Computed values

When RhLaPF (100) (space group P4/nmm, tetragonal) (7.8 Å film) is calculated with HSE06 (remark: doubtful: it includes the strain energy of another functional's geometry), the surface energy per unit area is 1.01 J/m^2.
When AuScBaTe3 (010) (space group P2_1/m, monoclinic) (13.0 Å film) is calculated with rev-vdW-DF2 (remark: doubtful: it includes the strain energy of another functional's geometry), the surface energy per unit area is 0.55 J/m^2.
When the (010) surface of Sr3Pd2Sn3 (space group C2/m) (4.7 Å film) is calculated with HSE06 (remark: doubtful: it includes the strain energy of another functional's geometry), the surface energy per unit area is 0.90 J/m^2.
We ran HSE06 on GaZrSe (100) (space group P4/nmm, tetragonal) (3.7 Å film) (remark: doubtful: it includes the strain energy of another functional's geometry) and found that its surface energy per unit area is 0.82 J/m^2.
When Zn2Pd3Ti (101) (space group P4/mmm, tetragonal) (11.0 Å film) is calculated with r2SCAN, the surface energy per unit area is 1.77 J/m^2.
When the (010) surface of RaCoN3 (space group C2/m) (6.7 Å film) is calculated with PET-MAD-S 1.6 (machine-learned potential), the surface energy per unit area is 0.56 J/m^2.
We ran PBEsol on the (110) surface of Mg2RhAu (space group P4/mmm) (13.7 Å film) and found that its surface energy per unit area is 1.33 J/m^2.
We ran WC on NiPdLa4 (101) (space group P4/mcc, tetragonal) (7.1 Å film) (remark: doubtful: it includes the strain energy of another functional's geometry) and found that its surface energy per unit area is 1.05 J/m^2.
We ran PBEsol on the (001) surface of CsAlSe2 (space group C2/c) (11.1 Å film) and found that its surface energy per unit area is 0.47 J/m^2.
When the (101) surface of NbMo4 (space group I4/m) (8.6 Å film) is calculated with MACE-MPA-0 (machine-learned potential), the surface energy per unit area is 3.06 J/m^2.
When AgPd3Ti2 (110) (space group P4/mmm, tetragonal) (8.0 Å film) is calculated with MACE-MPA-0 (machine-learned potential), the surface energy per unit area is 1.42 J/m^2.
We ran r2SCAN+D3(BJ)-ATM on Ti3Zr2Ge4 (010) (space group P2_1/c, monoclinic) (10.3 Å film) (remark: doubtful: it includes the strain energy of another functional's geometry) and found that its surface energy per unit area is 2.40 J/m^2.
We ran HSE06 on Ni2CoTe2 (110) (space group Ibam, orthorhombic) (10.3 Å film) (remark: doubtful: it includes the strain energy of another functional's geometry) and found that its surface energy per unit area is 0.96 J/m^2.
We ran r2SCAN on Hf2AsP (11-20) (space group P6_3/mmc, hexagonal) (7.4 Å film) (remark: doubtful: it includes the strain energy of another functional's geometry) and found that its surface energy per unit area is 1.79 J/m^2.
When Bi2PdY6 (10-10) (space group P-62m, hexagonal) (21.7 Å film) is calculated with PET-MAD-S 1.6 (machine-learned potential), the surface energy per unit area is 0.91 J/m^2.
When InRh3 (001) (space group Pmmn, orthorhombic) (9.5 Å film) is calculated with PBEsol, the surface energy per unit area is 1.81 J/m^2.
We ran HISS on CoTeO3 (001) (space group Pnma, orthorhombic) (7.9 Å film) (remark: not the ground state; doubtful: it includes the strain energy of another functional's geometry) and found that its surface energy per unit area is 0.58 J/m^2.
When the (10-10) surface of CaTaN2 (space group R-3m) (5.4 Å film) is calculated with rev-vdW-DF2, the surface energy per unit area is 2.22 J/m^2.
We ran r2SCAN+SOC on the (110) surface of MgAu5Cu4 (space group P4/mmm) (9.0 Å film) (remark: doubtful: it includes the strain energy of another functional's geometry) and found that its surface energy per unit area is 1.05 J/m^2.
When TaZr2Ge2 (100) (space group P4/mbm, tetragonal) (10.4 Å film) is calculated with r2SCAN, the surface energy per unit area is 2.46 J/m^2.
When the (11-20) surface of CaYPt4Sn2 (space group P-6m2) (6.8 Å film) is calculated with rev-vdW-DF2 (remark: doubtful: it includes the strain energy of another functional's geometry), the surface energy per unit area is 1.23 J/m^2.
When the (001) surface of GaAlCl4 (space group P21/c) (9.4 Å film) is calculated with HSE12 (remark: doubtful: it includes the strain energy of another functional's geometry), the surface energy per unit area is 0.02 J/m^2.
When the (100) surface of Zr6PdIn (space group I4/mmm) (4.4 Å film) is calculated with HSE12s (remark: doubtful: it includes the strain energy of another functional's geometry), the surface energy per unit area is 1.49 J/m^2.
When the (100) surface of LaRhNiAl2 (space group P4/nmm) (8.5 Å film) is calculated with MACE-MPA-0 (machine-learned potential), the surface energy per unit area is 1.20 J/m^2.